When a neutral Se-on-Te antisite (site 4 of 4) in In8Te4Se3S in P3m1 (48-atom cell) is calculated with PBEsol+D3(BJ), the calculated gap between filled and empty levels is 0.037 eV.
We ran r²SCAN+rVV10 on CaYPS in R3m and found that its volume is 23.1 Å³/atom.